| Compound | Symmetry | Case | Functional | Remark | Result |
|---|---|---|---|---|---|
| SrCaRu2O6 | Imm2 | +1% uniaxial strain along [100] | GGA-PBEsol | - | mean atomic volume 11.7 Å³ per atom |
| ordered Sn0.125Si0.875C | R3m, No. 160 | -1.5% uniaxial strain parallel to [0001] | GGA-PBE | - | average lateral strain 0.168 % |
| Mn2FeNi9 | Cmmm, No. 65 | - | GGA-PBEsol | - | E_form -0.09 eV/atom |
| Hg3Se2Te | P3m1, No. 156 | - | Stillinger-Weber (force field) | without LO-TO splitting | highest phonon wavenumber at q = 0 (without LO–TO splitting) 211 cm⁻¹ |
| Sr3HfTiO7 | I4mm, No. 107 | - | SevenNet-l3i5 (machine-learned potential) | - | E_form -3.17 eV/atom |
| Sn3Ge6Si | R3m | -1% biaxial strain in the (0001) plane | GGA-PBEsol | - | strain component in the direction normal to (0001) 0.478 % |
| ScMn2Sb2 | P-3m1, No. 164 | - | GGA-PBEsol | - | average DOS within approximately ±0.2 eV of the Fermi level 0.786 states/eV per atom; highest spin magnetic moment among all atomic sites 3.375 Bohr magnetons |
| ordered Cd0.75Hg0.25Se | Pm, No. 6 | - | GGA-PBE | doubtful: it includes the strain energy of another functional's geometry | E_form -0.52 eV/atom |
| Os2N3F3 | C2, No. 5 | - | rev-vdW-DF2 | - | mean atomic volume 12.2 Å³ per atom |
| ordered W0.5Mo0.5S2 | - | atomically thin sheet, ε_biax = +2% in plane | GGA-PBE | - | electron affinity χ 4.44 eV |
| Hf2ZrNbO8 | Pmm2 | +2% biaxial strain in the (001) plane | GGA-PBE | - | lattice parameter a 3.663 angstrom; b-axis length 3.663 angstrom; cell length c 10.32 angstrom; mass per unit volume 8.024 g/cm^3; mean nearest-neighbour (NN) spacing 2.082 angstrom; min. O–1NN distance 2.065 angstrom |
| Na2MnF4 | I4/mmm, No. 139 | - | GGA-PBEsol | doubtful | hole effective mass (harmonic mean over directions) 5.319 m_0 |
| Nb2Zr3N5 | R-3m, No. 166 | - | r²SCAN+rVV10+SOC | - | average DOS within approximately ±0.2 eV of the Fermi level 0.371 states/eV per atom |
| thallium calcium chloride | Pm-3m, No. 221 | constrained to the CsCaCl3 lattice | LDA | - | Poisson's ratio (Voigt–Reuss–Hill average) 0.313; longitudinal acoustic velocity (polycrystalline average) 3.358 km/s; speed of sound (shear waves, polycrystal) 1.753 km/s; Debye temperature derived from elastic moduli 190.2 K |
| MgCoO2 | P3m1, No. 156 | - | rigid-ion Morse (force field) | without LO-TO splitting | highest phonon wavenumber at q = 0 (without LO–TO splitting) 676 cm⁻¹ |
| ordered InP0.5As0.5 | P-4m2, No. 115 | +3% [110]/[001] shear strain | GGA-PBEsol | - | mean nearest-neighbour (NN) spacing 2.568 angstrom; min. As–1NN distance 2.611 angstrom; longest As–neighbour distance in the first coordination sphere 2.628 angstrom |
| YNiGe | Pnma, No. 62 | - | GGA-PBE | - | E_form -0.81 eV/atom |
| SrPbHfTiO6 | Pmmm | +3% biaxial strain in the (001) plane | LDA | - | CBM effective mass 0.68 m_0 |
| A15 Nb3Si | Pm-3n | at 4 GPa | GGA-PBEsol | - | average DOS within approximately ±0.2 eV of the Fermi level 1.250 states/eV per atom |
| WMoRu5Ir | Amm2, No. 38 | - | LDA | - | mean atomic volume 13.7 Å³ per atom |
| half-Heusler TiPtSn | - | +3% equibiaxial strain in (001) | GGA-PBEsol | - | mass per unit volume 10.02 g/cm^3; mean nearest-neighbour (NN) spacing 2.693 angstrom; min. Ti–1NN distance 2.693 angstrom; longest Ti–neighbour distance in the first coordination sphere 2.693 angstrom; strain component in the direction normal to (001) -3.006 % |
| vacancy-ordered double perovskite Rb2PtBr6 | Fm-3m | on the lattice of K2PtBr6 | GGA-PBE | doubtful | mean clamped-ion dielectric constant 3.987; orientationally averaged refractive index in the long-wavelength limit 1.997 |
| ScInAl2N4 | I-4, No. 82 | - | GGA-PBEsol | - | static dielectric constant κ 10.8 |
| BiPb | R-3m, No. 166 | - | LDA (VWN) | - | Fermi-surface average of vF 13.33 10⁵ m/s |